formula	symmetry	functional	computed E_g^dir [eV]	computed E_gap with SO coupling [eV]
Tl2NpF6	P4_2/mnm, #136	r²SCAN+U	2.79	2.65